First-principles data

We ran HSE06 on r2SCAN geometries on an O atom (neighbours Ga at 1.81 Å (which has 4 O), Ga at 1.86 Å (3 O), In at 2.25 Å (6 O); 2.69 Å from the defect) at an O vacancy (charge +1; the missing O was bonded to 1 In, 1 Ga and 2 Zn; nearest metals Ga at 1.7 Å, Zn at 2.2 Å, In at 2.4 Å, Zn at 2.9 Å and Ga at 3.2 Å) in amorphous In-Ga-Zn-O (In:Ga:Zn = 1:1:2) (remark: a learned potential made the glass; this form is never the stable one in HSE06) and found that its l = 0 component of the spin population in the atom's PAW augmentation sphere is 0.006 electrons and its p-orbital spin population in the atom's PAW sphere is 0.059 electrons.
When an In atom (neighbours O at 2.09, 2.14 and 2.17 Å; H at 2.25 Å; nearest metal Zn at 2.79 Å; 1.63 Å from the defect) with the most spin in its sphere at an O vacancy holding one H (charge 0; as H on metal; the missing O was bonded to 1 In and 3 Zn; nearest metals In at 1.6 Å, Zn at 2.2 Å, Zn at 2.3 Å, Zn at 3.0 Å and In at 3.2 Å) in glassy InGaZnO$_4$ is calculated with DFT-r2SCAN (remark: a learned potential made the glass; it may ionize in a larger cell; this form is never the stable one in HSE06), the l = 0 component of the spin population in the atom's PAW augmentation sphere is 0.128 electrons, the p-orbital spin population in the atom's PAW sphere is 0.060 electrons and the local d spin magnetization in the PAW sphere is 0.004 electrons.
When an O atom (neighbours Zn at 1.98 Å (which has 4 O), Zn at 2.01 Å (5 O), In at 2.13 Å (5 O), In at 2.24 Å (5 O); 2.95 Å from the defect) at an O vacancy (charge +1; the missing O was bonded to 4 In; nearest metals In at 2.2 Å, In at 2.3 Å, In at 2.4 Å, In at 2.5 Å and In at 3.2 Å) in amorphous In-Ga-Zn-O (In:Ga:Zn = 4:2:3) is calculated with LAK on r2SCAN geometries (remark: a learned potential made the glass; it may ionize in a larger cell; this form is never the stable one in HSE06), the l = 0 component of the spin population in the atom's PAW augmentation sphere is 0.005 electrons and the p-orbital spin population in the atom's PAW sphere is 0.036 electrons.
We ran LAK on r2SCAN geometries on an O atom (neighbours Ga at 1.80 Å (which has 3 O), In at 2.13 Å (6 O), In at 2.61 Å (6 O); 3.09 Å from the defect) at an O vacancy (charge +1; the missing O was bonded to 2 In and 2 Ga; nearest metals Ga at 1.8 Å, Ga at 1.9 Å, In at 2.2 Å, In at 2.4 Å and Ga at 3.5 Å) in amorphous In-Ga-Zn-O (In:Ga:Zn = 3:2:1) (remark: a learned potential made the glass; this form is never the stable one in HSE06) and found that its l = 0 component of the spin population in the atom's PAW augmentation sphere is 0.006 electrons and its p-orbital spin population in the atom's PAW sphere is 0.070 electrons.
We ran DFT-r2SCAN on an In atom (neighbours O at 2.12, 2.15, 2.17, 2.20 and 2.24 Å; nearest metal Ga at 2.96 Å; 2.19 Å from the defect) at an O vacancy (charge +1; the missing O was bonded to 2 In and 2 Zn; nearest metals Zn at 1.8 Å, Zn at 1.9 Å, In at 2.2 Å, In at 2.6 Å and Ga at 3.3 Å) in amorphous In-Ga-Zn-O (In:Ga:Zn = 2:1:2) (remark: a learned potential made the glass; it may ionize in a larger cell; this form is never the stable one in HSE06) and found that its l = 0 component of the spin population in the atom's PAW augmentation sphere is 0.009 electrons, its p-orbital spin population in the atom's PAW sphere is 0.010 electrons and its local d spin magnetization in the PAW sphere is 0.006 electrons.
When an O atom (neighbours Zn at 1.91 Å (which has 3 O), Zn at 1.98 Å (4 O), Zn at 1.99 Å (4 O), Zn at 2.05 Å (4 O); 2.8 Å from the defect) at an O vacancy (charge +1; the missing O was bonded to 1 Ga and 2 Zn; nearest metals Ga at 1.7 Å, Zn at 1.9 Å, Zn at 2.0 Å, Ga at 3.1 Å and Zn at 3.2 Å) in amorphous GaZnO_x (Ga/Zn = 1/5) is calculated with DFT-r2SCAN (remark: a learned potential made the glass; this form is never the stable one in HSE06), the l = 0 component of the spin population in the atom's PAW augmentation sphere is 0.004 electrons and the p-orbital spin population in the atom's PAW sphere is 0.057 electrons.
We ran HSE06 on r2SCAN geometries on a Zn atom (neighbours O at 1.96, 2.01, 2.16 and 2.20 Å; H at 1.73 Å; nearest metal Ga at 3.09 Å; 1.73 Å from the defect) at an O vacancy holding one H (charge 0; as H on metal; the missing O was bonded to 1 Ga and 2 Zn; nearest metals Ga at 1.7 Å, Zn at 1.8 Å, Zn at 2.2 Å, Zn at 2.6 Å and Ga at 3.2 Å) in amorphous In-Ga-Zn-O (In:Ga:Zn = 1:3:6) (remark: a learned potential made the glass; this form is never the stable one in HSE06) and found that its l = 0 component of the spin population in the atom's PAW augmentation sphere is 0.009 electrons, its p-orbital spin population in the atom's PAW sphere is 0.018 electrons and its local d spin magnetization in the PAW sphere is 0.009 electrons.
When a Zn atom (neighbours O at 1.91, 1.93 and 2.05 Å; nearest metal Zn at 2.93 Å; 1.86 Å from the defect) at an O vacancy (charge +1; the missing O was bonded to 1 In and 2 Zn; nearest metals Zn at 1.9 Å, Zn at 1.9 Å, In at 2.1 Å, Zn at 3.3 Å and Zn at 3.4 Å) in amorphous InZnO_x (In/Zn = 1/2) is calculated with HSE06 on r2SCAN geometries (remark: a learned potential made the glass; this form is never the stable one in HSE06), the l = 0 component of the spin population in the atom's PAW augmentation sphere is 0.027 electrons, the p-orbital spin population in the atom's PAW sphere is 0.038 electrons and the local d spin magnetization in the PAW sphere is 0.010 electrons.
When an O atom (neighbours Ga at 1.91 Å (which has 4 O), Ga at 1.97 Å (4 O), Ga at 2.10 Å (4 O); 1.66 Å from the defect) at an O vacancy (charge +1; the missing O was bonded to 3 Ga; nearest metals Ga at 1.8 Å, Ga at 1.8 Å, Ga at 2.0 Å, Ga at 3.3 Å and Ga at 3.5 Å) in amorphous InGaO_x (In/Ga = 1/5) is calculated with LAK on r2SCAN geometries (remark: a learned potential made the glass; this form is never the stable one in HSE06), the l = 0 component of the spin population in the atom's PAW augmentation sphere is 0.010 electrons and the p-orbital spin population in the atom's PAW sphere is 0.053 electrons.
We ran LAK on r2SCAN geometries on an H atom (neighbours In at 1.87 Å (which has 5 O), In at 2.14 Å (4 O); nearest O at 2.56 and 2.77 Å) at an O vacancy holding one H (charge 0; as H on metal; the missing O was bonded to 3 In; nearest metals In at 2.1 Å, In at 2.1 Å, In at 3.1 Å, In at 3.7 Å and Ga at 3.7 Å) in amorphous In-Ga-Zn-O (In:Ga:Zn = 10:1:1) (remark: a learned potential made the glass; it may ionize in a larger cell; this form is never the stable one in HSE06) and found that its l = 0 component of the spin population in the atom's PAW augmentation sphere is 0.003 electrons.
When a Ga atom (neighbours O at 1.84, 1.85, 1.88 and 1.94 Å; nearest metal Ga at 2.75 Å; 2.06 Å from the defect) at an O vacancy (charge +1; the missing O was bonded to 3 Ga; nearest metals Ga at 1.9 Å, Ga at 2.1 Å, Ga at 2.4 Å, Ga at 2.8 Å and Zn at 3.1 Å) in amorphous GaZnO_x (Ga/Zn = 2/1) is calculated with LAK on r2SCAN geometries (remark: a learned potential made the glass; this form is never the stable one in HSE06), the l = 0 component of the spin population in the atom's PAW augmentation sphere is 0.006 electrons, the p-orbital spin population in the atom's PAW sphere is 0.012 electrons and the local d spin magnetization in the PAW sphere is 0.011 electrons.
When an H atom (neighbours In at 1.79 Å (which has 5 O), Ga at 2.02 Å (5 O), Zn at 2.04 Å (4 O); nearest O at 2.37 and 2.41 Å) at an O vacancy holding one H (charge 0; as H on metal; the missing O was bonded to 1 In and 2 Ga; nearest metals In at 1.5 Å, Ga at 1.8 Å, Zn at 2.3 Å, Ga at 2.8 Å and Zn at 3.7 Å) in amorphous In-Ga-Zn oxide (In:Ga:Zn = 1:2:1) is calculated with HSE06 on r2SCAN geometries (remark: a learned potential made the glass; this form is never the stable one in HSE06), the l = 0 component of the spin population in the atom's PAW augmentation sphere is 0.005 electrons.